Simulation summary

Within DFT-PBEsol, ordered Sc0.25In0.25Ga0.5N (space group I-4) is found to have a volume of 13.0 Å³/atom.
Pt2Mo-type Ni2Mo was studied in WC, where its volume equals 11.9 Å³/atom.
CsAsO3 (space group Pmmn) was studied in DFT-PBEsol, where its volume equals 19.2 Å³/atom.
Within DFT-r2SCAN, Cr4NbZr (space group F-43m) is found to have a volume of 14.3 Å³/atom.
WTi2B6 (space group R-3m) was studied in rMS-RPBEl, where its volume equals 8.6 Å³/atom.
Within DFT-HSE06, TiAg2BeSe4 (space group I-4) (under 1 GPa) is found to have a volume of 23.0 Å³/atom.
Within PET-OMat-S (machine-learned potential), Zn2PtSi (space group P6_3/mmc) is found to have a volume of 15.5 Å³/atom.
Within DFT-HSE06, Mo3Nb2 (space group R-3m) (under 4 GPa) is found to have a volume of 16.0 Å³/atom.